We ran DFT (r2SCAN) on interstitial S in Hf5Al2C3 (R-3m) and found that its ΔV_rel(S_i) is 2.3 Å³ and its change in total magnetic moment of the cell on adding one S atom is 0.00 Bohr magnetons. We ran DFT (r2SCAN) on interstitial S in SrNbO3 (Pnma) and found that its ΔV_rel(S_i) is 15.7 Å³ and its change in total magnetic moment of the cell on adding one S atom is 0.05 Bohr magnetons.